compound; space group; case; functional; remark; surface energy per unit area [J/m2]
Al4 V2 Y1; I4/mmm, No. 139; (101) facet, film 8.2 angstroms in thickness; PET-OMat-S (machine-learned potential); -; 1.62
SrAuBi; P63mc; (11-20) surface, 7.2 Å film; DFT (LDA); doubtful: it includes the strain energy of another functional's geometry; 0.88
Ag1 Pt1 Zr4; P4/mmm, No. 123; (110) facet, film 9.4 angstroms in thickness; PET-MAD-S 1.6 (machine-learned potential); -; 1.74
Pt1 Sr1 Zn1; P4/nmm, No. 129; (100) facet, film 6.5 angstroms in thickness; DFT-r2SCAN; -; 0.87